First-principles data

At the BEEF-vdW level, a vanadium dopant on a niobium site (site 1 of 2) in Nb₄B₂SnAs in P6̄m2 (1 in every 16 substituted) shows an average DOS within approximately ±0.4 eV of the Fermi level of 0.374 states/eV per atom.
At the GGA-PBEsol level, CoNi₂ in P3̄m1 shows a magnetic moment per atom of 1.0 μ_B/atom.
According to r2SCAN+D3(BJ), an ultrathin sheet of Sn₄PtS₈Se₂ in Cm (2-layer stack) (remark: doubtful: the reference from which the result counts may be unsound) has an ionisation energy of 6.4 eV.
According to r²SCAN, a (001) surface slab of Cr₃Co (≈8-Å-thick layer, film plane {110} in the underlying cubic frame) (remark: doubtful) has a magnetic moment per atom of 0.9 μ_B/atom.
According to rev-vdW-DF2, a neutral Ge vacancy (site 2 of 4) in SnSi7Ge8 in P3m1 (32-atom cell, from the pure elements) (remark: doubtful: it includes the strain energy of another functional's geometry) has a formation energy of 3.0 eV.
At the HSE level, SrCaHgP₂ in Cmc2₁ shows a calculated widest gap in the density of states around E_F of 1.172 eV and a calculated HOMO-LUMO gap of 1.172 eV.
At the r²SCAN level, the (010) facet of AcCN₂F in P2₁/m (8.2 Å thick) shows a calculated energy band gap of 4.0 eV.
At the HSE level, the (110) facet of ZrNbRu₂ in Fm3̄m (9.0 Å thick) (remark: doubtful: it includes the strain energy of another functional's geometry) shows a surface energy γ of 2.0 J m⁻².
According to HSE, BaPbAl4S8 in P422 has a calculated energy band gap of 4.1 eV.
According to r²SCAN, neutral Yᵢ in Y₄FeGa₁₂ in Im3̄m (vs. pure elements, 34 atoms/cell) (remark: doubtful) has a formation energy of 2.6 eV.
According to r²SCAN, Ti4Ir3 in R-3 has a ΔE_f of -0.9 eV per atom.
According to MS-PBEl, InGaAl₄P₂Sb₄ in Cm has a V/N of 27 Å3/atom.
At the r2SCAN+SOC level, Ba substituting for La (14-fold site) in La3Ir2 in R-3 (1 in 18) shows a substitution energy of 1.1 eV.
At the GGA-PBEsol level, Mg₂ZnSnSe₄ in I4̄2m shows a ΔE_f of -0.8 eV per atom.
According to r²SCAN, Sb(Sn) in Nb₆FeSn in Pm3̄ (1 in every 4 substituted) (remark: doubtful: the cells may be in different spin or electronic states, so their differences needn't come from the stated change) has a lattice constant a of 5.208 angstrom, an average nearest-neighbor distance at the 12-coordinate dopant site of 2.927 angstrom and a per-atom volume change ΔV/V_0 of 1.536 %.
According to HSE, neutral V(Mn) in MnCoP₆ in C2/m (vs. pure elements, 32 atoms/cell) (remark: doubtful: it includes the strain energy of another functional's geometry) has a formation energy of 3.1 eV.
At the GGA-PBEsol level, a (010) surface slab of ScBiS₂ (approximately 7 Å in thickness, {11-20}-oriented with respect to the parent hexagonal axes) shows a calculated energy band gap of 0.0 eV.
At the r²SCAN level, neutral Y(In) in Y₃RhPd₂In₂Sn in Cm (supercell of 27 atoms) shows a mean radial shift ⟨Δr⟩ of the defect's first neighbours (negative if inward) of 0.031 angstrom and a max. displacement of host atoms of 0.280 angstrom.
At the GGA-PBEsol level, CsCl₂ in C2/m shows a calculated minimum direct band gap of 2.535 eV.
At the vdW-DF3-opt1 level, Y substituting for Sc in a sheet of ScI3 (1 in 8) shows an ionisation energy of 6.3 eV.
At the PET-MAD-S 1.6 (machine-learned potential) level, the (100) surface of Pd8Au in I4/mmm (12.4 Å film) shows a surface energy γ of 1.8 J m⁻².
According to rev-vdW-DF2, As(Se) in W₂SSeTe₂ in P3m1 (1 in every 4 substituted) has a substitution energy of 1.3 eV.
At the optPBE-vdW level, the (001) facet of Ag₂Zn₈Ga in C2/m (19.0 Å thick) (remark: doubtful: it includes the strain energy of another functional's geometry) shows a surface energy γ of 0.9 J m⁻².
According to HSE, Sr₂Pd₃InSn₄ in P4̄m2 has an average DOS within approximately ±0.4 eV of the Fermi level of 0.364 states/eV per atom.